Crystal, Space group, Functional, Remark, Result
CdZn2SSe2, Cm, SevenNet-l3i5 (machine-learned potential), -, shear modulus (VRH average) 18.90 GPa; E_Hill 50.94 GPa; Voigt-Reuss-Hill Poisson ratio ν_VRH 0.348; polycrystalline longitudinal elastic wave velocity vl 4.053 km s⁻¹; vt (polycrystal) 1.958 km s⁻¹; Debye temperature from elastic wave velocities 226.2 K
TiTa4Mn5, P4/mmm, PET-OMat-S (machine-learned potential), -, shear modulus (VRH average) 95.55 GPa; E_Hill 249.5 GPa; stiffness matrix element C11 402.8 GPa; stiffness matrix element C12 121.9 GPa; stiffness matrix element C13 119.0 GPa; stiffness matrix element C33 401.5 GPa
MgYPd5P2, P4/mmm, MACE-MPA-0 (machine-learned potential), -, shear modulus (VRH average) 50.06 GPa; E_Hill 132.7 GPa; stiffness matrix element C11 178.5 GPa; stiffness matrix element C12 87.78 GPa; stiffness matrix element C13 107.0 GPa; stiffness matrix element C33 178.5 GPa
scheelite-type BaWO4, -, PET-OMat-S (machine-learned potential), -, shear modulus (VRH average) 22.76 GPa; E_Hill 59.86 GPa; stiffness matrix element C11 86.78 GPa; stiffness matrix element C12 48.74 GPa; stiffness matrix element C13 36.67 GPa; stiffness matrix element C33 73.19 GPa
NiCu4Al2, R3m, MACE-MPA-0 (machine-learned potential), -, shear modulus (VRH average) 47.61 GPa; E_Hill 126.6 GPa; stiffness matrix element C11 190.6 GPa; stiffness matrix element C12 86.22 GPa; stiffness matrix element C13 79.98 GPa; stiffness matrix element C33 248.6 GPa
PdSeO3, P21/m, r2SCAN+rVV10, -, shear modulus (VRH average) 13.72 GPa; E_Hill 35.91 GPa; Voigt-Reuss-Hill Poisson ratio ν_VRH 0.308
Ti4VBi2, I4/mcm, MACE-MPA-0 (machine-learned potential), -, shear modulus (VRH average) 41.68 GPa; E_Hill 106.5 GPa; stiffness matrix element C11 153.1 GPa; stiffness matrix element C12 58.75 GPa; stiffness matrix element C13 42.33 GPa; stiffness matrix element C33 128.6 GPa
Ta2Nb3Mo, Amm2, PET-OMAD-S (machine-learned potential), -, shear modulus (VRH average) 31.11 GPa; E_Hill 87.98 GPa; ω_max(Γ) of the simulation cell 216.6 cm^-1; ΔH_mix relative to Nb5Mo (Cmmm) and Ta5Mo (Cmmm) 4.656 meV/atom; Voigt-Reuss-Hill Poisson ratio ν_VRH 0.414; polycrystalline longitudinal elastic wave velocity vl 4.223 km s⁻¹
ordered Sr0.75Ca0.25O, Pm-3m, SevenNet-0 (machine-learned potential), -, shear modulus (VRH average) 54.09 GPa; E_Hill 134.5 GPa; stiffness matrix element C11 161.4 GPa; stiffness matrix element C12 50.50 GPa; stiffness matrix element C44 53.20 GPa; Voigt-Reuss-Hill Poisson ratio ν_VRH 0.244
FeIr4Rh3, C2/m, PET-OMat-S (machine-learned potential), -, shear modulus (VRH average) 141.6 GPa; E_Hill 341.1 GPa; Voigt-Reuss-Hill Poisson ratio ν_VRH 0.204; polycrystalline longitudinal elastic wave velocity vl 4.776 km s⁻¹; vt (polycrystal) 2.911 km s⁻¹; Debye temperature from elastic wave velocities 396.4 K
SiSbSe3, R-3, SevenNet-0+D3(BJ) (machine-learned potential), -, shear modulus (VRH average) 11.97 GPa; E_Hill 30.89 GPa; stiffness matrix element C11 57.56 GPa; stiffness matrix element C12 23.33 GPa; stiffness matrix element C13 11.73 GPa; stiffness matrix element C33 29.39 GPa
TiRhCu2, I4/mmm, MACE-MPA-0 (machine-learned potential), -, shear modulus (VRH average) 69.97 GPa; E_Hill 186.9 GPa; stiffness matrix element C11 248.1 GPa; stiffness matrix element C12 199.9 GPa; stiffness matrix element C13 138.8 GPa; stiffness matrix element C33 256.6 GPa
Rh3Cu, P-6m2, PET-MAD-S 1.6 (machine-learned potential), -, shear modulus (VRH average) 94.54 GPa; E_Hill 248.4 GPa; stiffness matrix element C11 378.8 GPa; stiffness matrix element C12 155.6 GPa; stiffness matrix element C13 142.0 GPa; stiffness matrix element C33 367.6 GPa
BiSbSe2Cl2, Pm, HSE06+D3(BJ), -, shear modulus (VRH average) 11.82 GPa; E_Hill 30.52 GPa; Voigt-Reuss-Hill Poisson ratio ν_VRH 0.291
BaNb2O6, C2/m, GGA-PBEsol, -, shear modulus (VRH average) 40.49 GPa; E_Hill 105.3 GPa; Voigt-Reuss-Hill Poisson ratio ν_VRH 0.301; polycrystalline longitudinal elastic wave velocity vl 5.329 km s⁻¹; vt (polycrystal) 2.845 km s⁻¹
Ga4Si2TeSe, I-4, PET-OMAD-S (machine-learned potential), -, shear modulus (VRH average) 29.32 GPa; E_Hill 75.18 GPa; ω_max(Γ) of the simulation cell 401.2 cm^-1; ΔH_mix relative to Ga2SiTe (I-42d) and Ga2SiSe (I-42d) 6.920 meV/atom; Voigt-Reuss-Hill Poisson ratio ν_VRH 0.282; polycrystalline longitudinal elastic wave velocity vl 4.551 km s⁻¹
Sb4STe5, C2/m, rVV10, -, shear modulus (VRH average) 20.28 GPa; E_Hill 51.05 GPa; Voigt-Reuss-Hill Poisson ratio ν_VRH 0.259
FrNa2P, Pmmn, GGA-PBEsol, -, shear modulus (VRH average) 8.27 GPa; E_Hill 21.18 GPa; Voigt-Reuss-Hill Poisson ratio ν_VRH 0.281; polycrystalline longitudinal elastic wave velocity vl 2.626 km s⁻¹; vt (polycrystal) 1.450 km s⁻¹; Debye temperature from elastic wave velocities 152.0 K
V3AgS6, R-3, PET-OMat-S (machine-learned potential), -, shear modulus (VRH average) 18.26 GPa; E_Hill 48.26 GPa; stiffness matrix element C11 113.5 GPa; stiffness matrix element C12 9.34 GPa; stiffness matrix element C13 31.30 GPa; stiffness matrix element C33 51.29 GPa
Sr6ZrO8, Fm-3m, vdW-DF2, -, shear modulus (VRH average) 53.33 GPa; E_Hill 131.4 GPa; stiffness matrix element C11 153.7 GPa; stiffness matrix element C12 45.93 GPa
Ti3Ni4Ge4, Immm, MACE-MPA-0 (machine-learned potential), -, shear modulus (VRH average) 73.45 GPa; E_Hill 190.5 GPa; ω_max(Γ) of the simulation cell 295.5 cm^-1; Voigt-Reuss-Hill Poisson ratio ν_VRH 0.297; polycrystalline longitudinal elastic wave velocity vl 5.928 km s⁻¹; vt (polycrystal) 3.187 km s⁻¹
ScSbO4, Cmmm, GGA-PBEsol, -, shear modulus (VRH average) 92.74 GPa; E_Hill 238.1 GPa; Voigt-Reuss-Hill Poisson ratio ν_VRH 0.284; polycrystalline longitudinal elastic wave velocity vl 7.556 km s⁻¹; vt (polycrystal) 4.151 km s⁻¹; Debye temperature from elastic wave velocities 604.0 K
TaWAu, P4/nmm, EAM (force field), doubtful: it relaxed to a cell whose proportions differ from the given one's by over 8%, shear modulus (VRH average) 64.00 GPa; E_Hill 172.2 GPa; stiffness matrix element C11 257.4 GPa; stiffness matrix element C12 143.8 GPa; stiffness matrix element C13 160.4 GPa; stiffness matrix element C33 222.6 GPa
BaMgLa2O5, Immm, GGA-PBEsol, -, shear modulus (VRH average) 55.55 GPa; E_Hill 143.9 GPa; Voigt-Reuss-Hill Poisson ratio ν_VRH 0.295; polycrystalline longitudinal elastic wave velocity vl 5.509 km s⁻¹; vt (polycrystal) 2.970 km s⁻¹; Debye temperature from elastic wave velocities 398.3 K
Y4Co3Ga, Pmm2, PET-OMat-S (machine-learned potential), -, shear modulus (VRH average) 22.56 GPa; E_Hill 60.95 GPa; Voigt-Reuss-Hill Poisson ratio ν_VRH 0.351; polycrystalline longitudinal elastic wave velocity vl 4.072 km s⁻¹; vt (polycrystal) 1.952 km s⁻¹; Debye temperature from elastic wave velocities 236.4 K
Hf2SnS6, P-31m, PET-OMat-S+D3(BJ) (machine-learned potential), -, shear modulus (VRH average) 25.28 GPa; E_Hill 63.02 GPa; stiffness matrix element C11 125.3 GPa; stiffness matrix element C12 37.63 GPa; stiffness matrix element C13 13.12 GPa; stiffness matrix element C33 46.74 GPa
SrSiV2O8, P-3, LDA+U, -, shear modulus (VRH average) 41.80 GPa; E_Hill 96.06 GPa; stiffness matrix element C11 81.73 GPa; stiffness matrix element C12 -0.80 GPa; stiffness matrix element C13 41.09 GPa
Re3PtFe4, Fmm2, PET-OMat-S (machine-learned potential), -, shear modulus (VRH average) 144.0 GPa; E_Hill 365.2 GPa; ω_max(Γ) of the simulation cell 289.7 cm^-1; ΔH_mix relative to ReFe (Pmma) and PtFe (Pmma) 64.00 meV/atom; Voigt-Reuss-Hill Poisson ratio ν_VRH 0.268; polycrystalline longitudinal elastic wave velocity vl 5.328 km s⁻¹
MoAl4, I4/m, SevenNet-0 (machine-learned potential), doubtful: it relaxed to a cell whose proportions differ from the given one's by over 8%, shear modulus (VRH average) 14.14 GPa; E_Hill 40.74 GPa; stiffness matrix element C11 144.5 GPa; stiffness matrix element C12 117.2 GPa; stiffness matrix element C13 100.9 GPa; stiffness matrix element C33 120.1 GPa
CoPt2Ni, I4/mmm, EAM (force field), -, shear modulus (VRH average) 60.84 GPa; E_Hill 167.3 GPa; stiffness matrix element C11 287.4 GPa; stiffness matrix element C12 193.4 GPa; stiffness matrix element C13 202.3 GPa; stiffness matrix element C33 246.4 GPa
GeSc2Te4, I-4, r²SCAN, -, shear modulus (VRH average) 4.34 GPa; E_Hill 12.10 GPa; stiffness matrix element C11 24.28 GPa; stiffness matrix element C12 16.73 GPa; stiffness matrix element C13 16.10 GPa; stiffness matrix element C33 26.24 GPa
Na6LaLuAs4, C2/m, PET-OMAD-S (machine-learned potential), -, shear modulus (VRH average) 23.99 GPa; E_Hill 59.74 GPa; ω_max(Γ) of the simulation cell 250.9 cm^-1; ΔH_mix relative to Na3LaAs2 (P-3m1) and Na3LuAs2 (P-3m1) 7.400 meV/atom; Voigt-Reuss-Hill Poisson ratio ν_VRH 0.245; polycrystalline longitudinal elastic wave velocity vl 3.936 km s⁻¹